CdGaAlSnAs4 in I-4, (211) surface | r²SCAN | surface energy σ 0.68 J/m2
CaMgSiS4 in Pnma | an estimate of Ce³⁺'s light (r2SCAN+U ΔSCF and a learned potential's force constants, scaled to measurement) | estimated E_em (Ce³⁺, 5d→4f) 2.55 eV
monoclinic Cu1 Na1 O3 Ti1 in C2/m, (010) facet | r²SCAN | surface energy σ 0.59 J/m2
tetragonal Ac1 As1 Se4 Sr4 in I4/mmm | r2SCAN+rVV10 | total magnetic moment per atom 0.00 μB/atom
rhombohedral Hf4 N3 O2 in R-3m | r²SCAN | shear modulus of elasticity 86 GPa | E-modulus 209 GPa
cubic Co1 Ir2 Zn1 in Fm-3m | r²SCAN | heat of formation -0.01 eV per atom
tetragonal Cs4 F8 Hg1 Sr1 in P4/mbm | HSE | computed energy gap 4.04 eV
triclinic Mg1 O6 Sr1 Ta1 Y1 in P-1 | HSE | computed E_g^dir 6.01 eV
cubic Ba1 La2 O4 in Fd-3m | r²SCAN | single-particle level of the hole polaron measured from the VBM 1.27 eV | self-trapped hole (STH) binding energy 0.47 eV
tetragonal Au1 Nb1 W2 in P4/nmm | r²SCAN | total magnetic moment per atom 0.00 μB/atom
tetragonal Al8 Be1 O16 Zn3 in P-4m2 | r²SCAN | cell volume per atom 9.1 Å3/atom
tetragonal Fe1 Ge2 Os1 W2 in P-4m2, (101) facet, spin-restricted | r²SCAN | surface energy σ 2.50 J/m2
orthorhombic Cu2 Y1 Zr1 in Amm2 | GGA-PBEsol | heat of formation -0.13 eV per atom
Sr5Al2Sb6 in Pbam | r2SCAN+rVV10 | K_0 40 GPa; vs experiment: Sr5Al2Sb6 (Pnma): bulk modulus = 37.2 GPa (speed of sound)
monoclinic C3 Hf8 N4 in C2/m, (001) facet | r²SCAN (remark: on the Hf4CN3 side of (001), with the saddle 0.64 eV below the gas) | r2SCAN H2O(g) dissociative chemisorption barrier 0.00 eV
half-Heusler NbCoSb in F-43m | r²SCAN | cell volume per atom 17.5 Å3/atom